Computed values

## Ag3AuIn8 (Pm-3m)
OFR2 results
remark: doubtful: it includes the strain energy of another functional's geometry
energy of mixing ΔE_mix (reference states: AuIn2 and AgIn2, both in space group Fm-3m): 0.664 meV per atom

## AgAuIn4 (P4/mmm)
PET-OMAD-S (machine-learned potential) results
energy of mixing ΔE_mix (reference states: AuIn2 and AgIn2, both in space group Fm-3m): 1.943 meV per atom